Simulation summary

[ωB97M-V/SMD//B3LYP-D4] second transition state in the aqueous cleavage of the B-O bond of [B(OH)3-OSiH3]⁻ (a cluster model of borosilicate glass) by acid hydrolysis with H3O⁺, 3 further explicit waters, etchant at 1 mol/L, dissociative path; at this point: B-O forms: intrinsic atomic orbital (IAO) charge on the B center = 0.94 e, partial charge on the leaving oxygen from intrinsic atomic orbital analysis = -0.91 e, B-O WBO (bond being formed) = 0.27
[ωB97M-V/SMD//B3LYP-D4] the second transition state in the aqueous cleavage of the B-O bond of [B(OH)3-OSiH3]⁻ (a cluster model of borosilicate glass) by H3PO4, 3 further explicit waters, etchant at 1 mol/L, dissociative path; at this point: B-O forms: intrinsic atomic orbital (IAO) charge on the B center = 0.90 e, partial charge on the leaving oxygen from intrinsic atomic orbital analysis = -0.90 e, B-O WBO (bond being formed) = 0.35